formula & symmetry & system & method & surface energy [J/m²] \\
\hline
Ga2PSb & Cm & (010) surface, 6.1 Å film & DFT (r2SCAN) & 0.67 \\
Zr₃CoBi & P2₁/m & (010) face, 7.9 Å slab & DFT (r2SCAN) & 1.62 \\